According to PBEsol, CrAu2 (Pnma, No. 62) (at 6 gigapascals) has a lattice constant a of 4.859 Å, a lattice constant b of 4.595 Å, a lattice constant c of 8.335 Å, a density of 15.91 g/cm³, a mean distance to the nearest neighbour of 2.741 Å and a shortest distance from Au to its first shell of neighbours of 2.723 Å.

At the PBEsol level, TiCrIr6 (P4/mmm, No. 123) shows a lattice constant a of 5.386 Å, a lattice constant c of 3.800 Å, a density of 18.88 g/cm³ and a mean distance to the nearest neighbour of 2.659 Å.

According to r²SCAN, Ca3MgZn2N2As2 (Pm) has a lattice constant a of 6.640 Å, a lattice constant b of 3.765 Å, a lattice constant c of 7.754 Å, a density of 4.062 g/cm³, a mean distance to the nearest neighbour of 2.192 Å and a β of the conventional cell of 107.1 °.

According to r²SCAN, melilite-type Ca2ZnGe2O7 has a lattice constant a of 7.972 Å, a lattice constant c of 5.166 Å, a density of 4.074 g/cm³ and a mean distance to the nearest neighbour of 1.873 Å. As measured, it has a = 7.95, c = 5.186 Å (melilite type, high-temperature polymorph, average structure of incommensurate phase).

According to r²SCAN, CrV2MoN4 (P-3m1, No. 164) ((0001) in-plane biaxial strain of +1%) has a lattice constant a of 2.783 Å, a lattice constant c of 10.65 Å, a density of 7.113 g/cm³, a mean distance to the nearest neighbour of 2.072 Å, a shortest distance from V to its first shell of neighbours of 2.058 Å and a longest distance from V to its first shell of neighbours of 2.059 Å.

According to r²SCAN, Ti2Pt3 (Cmcm) has a lattice constant a of 14.20 Å, a lattice constant b of 4.751 Å, a lattice constant c of 4.634 Å, a density of 14.47 g/cm³ and a mean distance to the nearest neighbour of 2.640 Å.

According to HSE06+D3, C2H6N4Se2 (P2_1/c, No. 14) (at 1.5 gigapascals) has a lattice constant a of 6.259 Å, a lattice constant b of 4.548 Å, a lattice constant c of 11.65 Å, a density of 2.736 g/cm³, a mean distance to the nearest neighbour of 1.181 Å and a shortest distance from H to its first shell of neighbours of 1.021 Å.

At the HSE06 level, LiLa2RuO6 (C2/m, No. 12) ((001) in-plane biaxial strain of -3.6%) shows a lattice constant a of 9.285 Å, a lattice constant b of 5.285 Å, a lattice constant c of 5.659 Å, a density of 6.954 g/cm³, a mean distance to the nearest neighbour of 2.023 Å and a shortest distance from La to its first shell of neighbours of 2.383 Å.